Zn2CrO4 in Fd-3m / r2SCAN+U / energy of formation -1.76 eV per atom
Ag₂HfIrO₅ in P4₂/mcm / r²SCAN / energy of formation -1.33 eV per atom
CuCd<sub>3</sub>Os<sub>4</sub>O<sub>13</sub>F in Cm / r2SCAN+U / energy of formation -1.30 eV per atom
AlWN<sub>3</sub> in R-3 / r²SCAN / energy of formation -0.76 eV per atom
Ni<sub>3</sub>Pd<sub>5</sub>Ag in I4mm / r²SCAN / energy of formation -0.01 eV per atom
ScFe<sub>3</sub>C in Pm-3m / r²SCAN / energy of formation 0.00 eV per atom
Na<sub>2</sub>Ti<sub>7</sub>V<sub>2</sub>TcO<sub>22</sub> in R-3 / r2SCAN+U / energy of formation -2.77 eV per atom
Nb<sub>13</sub>B<sub>2</sub>N<sub>5</sub> in P3 / r²SCAN / energy of formation -0.90 eV per atom